Calculated properties

According to PET-OMat-S (machine-learned potential), Ge7Si3 (Imm2) has a shear modulus (Hill average) of 48.41 GPa, a Young's modulus (Hill average) of 116.4 GPa, a Poisson's ratio (Hill average) of 0.203, a Vickers hardness (empirical estimate) of 7.310 GPa, a longitudinal speed of sound in a polycrystal of 5.470 km/s and a transverse speed of sound in a polycrystal of 3.340 km/s.
At the PBE level, HfVO4 (Pc) shows a shear modulus (Hill average) of 84.50 GPa, a Young's modulus (Hill average) of 221.8 GPa, a largest spin moment on one atom of 0.995 μB, a Poisson's ratio (Hill average) of 0.312, a longitudinal speed of sound in a polycrystal of 6.405 km/s and a transverse speed of sound in a polycrystal of 3.345 km/s.